First-principles data

intermetallic Sr$_3$In$_5$ (Cmcm), neutral vacancy on the Sr sublattice, site 4c at 0 0.13 0.25, Sr-rich
functional: r2SCAN
E$_f$: 2.40 eV

calcium tin oxide (Ca$_2$SnO$_4$) (Pbam), neutral vacancy on the Ca sublattice, Ca-rich
functional: r2SCAN
E$_f$: 9.95 eV

SrGa12O19 (P63/mmc), neutral Ga vacancy, site 12k at 0.17 0.34 0.11, Ga-rich
functional: r2SCAN
E$_f$: 8.19 eV

AlB2-type YB2 (P6/mmm), neutral Y vacancy, Y-rich
functional: r2SCAN
E$_f$: 4.54 eV

intermetallic HfZrMnIr (F-43m), neutral vacancy on the Hf sublattice, Hf-rich
functional: r2SCAN
remark: ends as Mn on Hf's site beside a vacancy of Mn
E$_f$: 1.07 eV

yttrium scandium oxide (YScO$_3$) (P6$_3$cm), neutral vacancy on the O sublattice, site 4b at 1/3 2/3 0.25, O-rich
functional: r2SCAN
E$_f$: 6.69 eV

monoclinic CdCu2GeSeS3 (Cm), neutral vacancy on the Se sublattice (V_Se), selenium-rich environment
functional: r2SCAN
E$_f$: 1.95 eV

barium zirconium oxide (Ba$_4$Zr$_3$O$_{10}$) (I4/mmm), neutral vacancy on the Zr sublattice, site 4e at 0 0 0.14, Zr-rich
functional: r2SCAN
E$_f$: 15.66 eV

Zn$_2$Sn$_2$As$_3$P (C2), neutral vacancy on the Zn sublattice, Zn-rich
functional: r2SCAN+rVV10
E$_f$: 2.44 eV

tantalum cobalt carbide (Ta$_3$Co$_3$C) (Fd-3m), neutral vacancy on the Ta sublattice, Ta-rich
functional: r2SCAN
E$_f$: 3.38 eV

MnGaGe (P4/nmm), neutral Ga vacancy, Ga-rich
functional: r2SCAN
E$_f$: 1.10 eV

titanium rhodium nitride (Ti$_3$RhN) (Cmcm), neutral vacancy on the Rh sublattice, Rh-rich
functional: r2SCAN
E$_f$: 3.40 eV